Computed values

Crystal, Symmetry, System, Functional, Result
ScAsO3, "R3m, rhombohedral", "substitutional germanium on the arsenic site, substitution level 1/7", DFT-HSE06, calculated largest energy gap near the Fermi level 2.870 eV; calculated electronic gap between occupied and empty levels 2.317 eV; net spin magnetisation per cell 1 μB; largest atomic spin magnetic moment 0.362 μB
NaSr3TaO6, "R-3c, rhombohedral", -, DSH, calculated largest energy gap near the Fermi level 7.059 eV; calculated electronic gap between occupied and empty levels 7.059 eV
Hf3ZrSSe7, "P3m1, trigonal", -, rVV10, calculated largest energy gap near the Fermi level 0.349 eV; calculated electronic gap between occupied and empty levels 0.349 eV
WMoSeTe3, "Pmm2, orthorhombic", "substitutional antimony on the tellurium site (site 1 of 3), substitution level 1/12", DFT-HSE06, calculated largest energy gap near the Fermi level 0.779 eV; calculated electronic gap between occupied and empty levels 0.000 eV
monoclinic zinc tungsten oxide, -, "substitutional selenium on the oxygen site (2-fold site), substitution level 1/16", DFT-PBEsol, calculated largest energy gap near the Fermi level 2.384 eV; calculated electronic gap between occupied and empty levels 2.384 eV
Sb6S2Se3Te4, "P1, triclinic", -, HSE06+D3(BJ), calculated largest energy gap near the Fermi level 0.268 eV; calculated electronic gap between occupied and empty levels 0.268 eV
Ba3SrO4, "Cmmm, orthorhombic", "substitutional sulfur on the oxygen site (next to 4 Ba and 2 Sr), with 25% sulfur", DSH, calculated largest energy gap near the Fermi level 4.526 eV; calculated electronic gap between occupied and empty levels 4.526 eV
IrPTe, "Pca21, orthorhombic", "substitutional arsenic on the phosphorus site, substitution level 1/8", B3PW91, calculated largest energy gap near the Fermi level 1.819 eV; calculated electronic gap between occupied and empty levels 1.819 eV